Simulation summary

With DFT-PBEsol, we obtain for the (010) surface of Cd2ZnWO6 (P21/c) (5.5 Å film) a valence band maximum below the vacuum level of 6.47 eV. Calculations on the (11-20) trigonal strontium metatantalate surface (P-31m, No. 162) (t_film = 10.6 Å) with HISS yield a valence band maximum below the vacuum level of 9.39 eV. With HSE12s, we obtain for the (010) monoclinic BaLaCuS3 surface (P2_1/m, No. 11) (t_film = 4.1 Å) a valence band maximum below the vacuum level of 5.01 eV. Calculations on the (11-20) rhombohedral Ba4N2HBr surface (R-3m, No. 166) (t_film = 4.0 Å) with r2SCAN+D3(BJ)-ATM yield a valence band maximum below the vacuum level of 2.18 eV. With DFT (LDA), we obtain for a sheet of TeAsCl (remark: doubtful) a valence band maximum below the vacuum level of 7.07 eV. Calculations on the (110) cubic BaMgGe surface (P2_13, No. 198) (t_film = 15.3 Å) with HSE12s yield a valence band maximum below the vacuum level of 2.52 eV. With vdW-DF-C09, we obtain for the (010) monoclinic KAuCdS2 surface (P2/c, No. 13) (t_film = 5.3 Å) a valence band maximum below the vacuum level of 4.68 eV. With DFT-HSE06, we obtain for the (11-20) surface of LaAuAsH (P3m1) (10.8 Å film) a valence band maximum below the vacuum level of 4.23 eV. With HISS, we obtain for a (100) surface slab of Sr2In2O5 (thickness t ≈ 14 Å (ordered-cell indices), Ca substitution at the outermost Sr sites) a valence band maximum below the vacuum level of 5.57 eV. Calculations on the (11-20) trigonal MgCd2SSe2 surface (P3m1, No. 156) (t_film = 9.7 Å) with DFT-HSE06 yield a valence band maximum below the vacuum level of 5.35 eV. With HISS, we obtain for the (010) monoclinic SnGeSeTe surface (Cc, No. 9) (t_film = 4.2 Å) a valence band maximum below the vacuum level of 5.21 eV. With DFT-HSE06, we obtain for the (100) monoclinic Pb4SnSSe4 surface (C2/m, No. 12) (t_film = 12.3 Å) a valence band maximum below the vacuum level of 4.93 eV.